Computed values

LDA predicts that a sheet of Zr$_3$Se$_2$S$_4$ has an ionization energy of 6.29 eV. PBE gives the (010) surface of Sn2Ge2SeTe3 in Cm (10.8 Å film) an ionization energy of 4.68 eV.